Computed values

Within r2SCAN+SOC, neutral interstitial nitrogen in Ba₂MgAg₃Sn₄ in P4̄m2, no. 115 (relative to the pure elements, supercell of 30 atoms) (remark: doubtful: it includes the strain energy of another functional's geometry) is found to have a formation energy of 0.9 eV.

SrAsH in P2₁/m, no. 11 was studied in r2SCAN+D3(BJ)+SOC, where its electron effective mass equals 0.42 m₀.

Within r²SCAN, the (110) surface of Hf2VC3 in I4/mmm (9.0 Å film) is found to have a work function φ of 3.7 eV.

The (001) face of Hf₂TiO₆ in P4₂/mnm, no. 136 (slab thickness = 9.4 Å) was studied in r2SCAN+D3(BJ), where its surface formation energy equals 2.2 J m⁻².

InBiO₂ in R3̄m, no. 166 was studied in r²SCAN (remark: doubtful), where its electronic density of states near the Fermi level (within about 0.4 eV) equals 0.185 states/eV per atom.

A thin (010)-oriented layer of lead disulfide (approx. thickness 10 Å, Sn instead of the outermost Pb) was studied in N12-SX, where its IP equals 4.6 eV.

In5Ga3S8 in Cm was studied in HSE06+D3(BJ) (remark: doubtful: it includes the strain energy of another functional's geometry), where its alloy formation enthalpy from the P63/mmc parent compounds GaS and InS equals 18.24 meV/atom.

A neutral strontium monovacancy in SrInSn₄ in Immm, no. 71 (supercell size: 24 atoms) was studied in r²SCAN, where its electronic density of states near the Fermi level (within about 0.4 eV) equals 0.433 states/eV per atom.

Within SCAN+rVV10, a strontium atom occupying a scandium lattice site in AlB2-type scandium diboride in P6/mmm, no. 191 (on 1 of 8 sublattice sites) (remark: doubtful: it includes the strain energy of another functional's geometry) is found to have a substitutional energy of 4.8 eV.

Ir₄Rh₂Co₂Al₇Ga in R3̄m, no. 166 (dopants far apart) was studied in TM (remark: doubtful), where its electronic density of states near the Fermi level (within about 0.4 eV) equals 0.381 states/eV per atom.

Within mBEEF, the (100) face of SrO₃ in Aea2, no. 41 (slab thickness = 11.7 Å) is found to have a calculated direct band gap of 3.169 eV.

Within LDA, a titanium atom occupying an antimony lattice site in a sheet of SbBO₃ (on 1 of 6 sublattice sites) is found to have a M_tot per cell of 1 μ_B and a largest single-site spin moment (m_max) of 0.999 μ_B.

The (100) surface of BaRhPtIn2 in P4/nmm (9.3 Å film) was studied in GGA-PBEsol, where its electronic density of states near the Fermi level (within about 0.2 eV) equals 0.459 states/eV per atom.

Within HSE, dicesium cerium hexachloride in Fm3̄m, no. 225 is found to have an a of 10.89 Å, a density of 3.185 g/cm^3, an average distance from each atom to its closest neighbor of 2.881 Å and a minimum atomic pair distance r_min of 2.604 Å.

Within MACE-MPA-0 (machine-learned potential), the (112̄0) face of lead monosulfide in P6₃/mmc, no. 194 (slab thickness = 10.2 Å) is found to have a surface formation energy of 0.3 J m⁻².

Within r²SCAN, the (101̄0) face of Fe₆Ge₂P in P6̄2m, no. 189 (slab thickness = 16.4 Å) is found to have a magnetization M of 1.5 μ_B/atom.

The (001) face of Ti₂TaW₂Mo₄ in C2/m, no. 12 (slab thickness = 6.7 Å) was studied in r2SCAN+SOC, where its electronic density of states near the Fermi level (within about 0.2 eV) equals 1.043 states/eV per atom.

Within r2SCAN+rVV10, GeIn₂Te₄ in C2/m, no. 12 is found to have an a of 7.352 Å, a unit cell dimension b of 4.251 Å, a lattice parameter c of 13.73 Å, a density of 6.395 g/cm^3, an average distance from each atom to its closest neighbor of 2.906 Å and a mean bond length at the Ge site for 6-fold coordination of 2.959 Å.

A neutral vanadium monovacancy in V₃P in Pm3̄n, no. 223 (V-rich limit, 32-atom supercell) was studied in r²SCAN, where its formation energy equals 2.4 eV.

The (112̄0) face of MgTiN₂ in R3̄m, no. 166 (slab thickness = 4.5 Å) was studied in r2SCAN+D3(BJ)-ATM, where its IP equals 3.9 eV.

Within r²SCAN, PbSi2Ge3 in C2221 (remark: doubtful: the gap is so narrow that the bands may be inverted) is found to have an electron effective mass of 0.15 m₀.

Pd2Al in I4/mmm was studied in PET-MAD-S 1.6 (machine-learned potential), where its average volume per atom equals 14 Å³ per atom.

Within r²SCAN, a neutral strontium monovacancy (14-fold site) in Sr₅Ga₂Sb in Fmmm, no. 69 (supercell size: 32 atoms) is found to have a mean radial shift ⟨Δr⟩ of the defect's first neighbours (negative if inward) of -0.070 Å and a maximum host-atom displacement of 0.268 Å.

Within PET-OMat-S (machine-learned potential), a neutral mercury monovacancy in CdHg₂S₃ in C2, no. 5 (relative to the pure elements, supercell of 24 atoms) (remark: doubtful: it includes the strain energy of another functional's geometry) is found to have a formation energy of 1.6 eV.